Calculated properties

Compound, Space group, System, Theory, Result
ZnCd2MgO4, P2/m, "neutral Cd_Mg, cell size N_atoms = 32", DFT (r2SCAN), average outward breathing displacement of the defect's nearest neighbours 0.127 Å; greatest distance moved by any host atom 0.131 Å
NbScGe, I4/mmm, -, DFT-PBEsol, computed VBM–CBM gap 0.00 eV
Cs4PtO4, C2/m, "(010) surface, 13.2 Å film", DFT (r2SCAN), work function φ 3.31 eV
Ni3N, P6322, "O substituting for N, 1 in 6", DFT (LDA), electronic DOS in a window of about ±0.4 eV centered on the Fermi energy 0.744 states/eV per atom